{"formula": "amorphous oxide with a metal composition of In:Ga:Zn = 2:1:3", "case": "O atom (bonded to 1 In, 1 Ga and 2 Zn at 1.85 to 2.30 Å), pristine, quenched model 7", "xc": "r2SCAN", "remark": "such values missed their lab check; a learned potential made the glass", "¹⁷O quadrupolar coupling constant C_Q [MHz]": 1.83, "η (EFG)": 0.56}
{"formula": "amorphous Ga-Zn oxide (Ga:Zn = 1:1)", "case": "Zn atom (bonded to 4 O at 1.90 to 2.04 Å), defect-free, quenched sample 4", "xc": "HSE06 on r2SCAN geometries", "remark": "such values missed their lab check; a learned potential made the glass", "⁶⁷Zn NMR quadrupolar coupling parameter C_Q [MHz]": 23.9}
{"formula": "(101)-oriented alpha-cristobalite SiO2 with 4.9 Q3 Si-OH surface sites per nm²", "case": "band of the Si-O stretch of O bonded to Hf and Si (mixed with the Hf-O stretch of O bonded to Hf and Si; one mode per cell) at the reacting site after the step O-HfBr3* + H2S → O-HfBr2(SH)* + HBr (earlier: HfBr4 binds at O-H and loses Br as HBr), 1.6 nm² supercell", "xc": "r2SCAN+rVV10", "remark": "the product may have lower forms", "average bond length for the stretching mode [Å]": 1.618, "bond-projected interatomic force constant in Cartesian coordinates [eV/Å²]": 23.5, "portion of the band attributable to the stated motion [%]": 52}
{"formula": "Ti", "sg": "P63/mmc, hexagonal", "case": "isolated [0001] nanowire with a diameter of 0.58 nm, made, 7 atoms per unit cell", "xc": "RPBE on rescaled r2SCAN geometries", "remark": "this method missed its lab check on elements' work functions; partly reconstructed from the ideal cut; counted from a Fermi level inside its gap", "electron work function [eV]": 3.12}